At the r²SCAN+rVV10 level, CrMoCN (P3m1) shows a volume of 9.2 Å³/atom.

At the GGA-PBEsol level, PbTeWO₆ (P3, no. 143) shows a volume of 14.9 Å³/atom.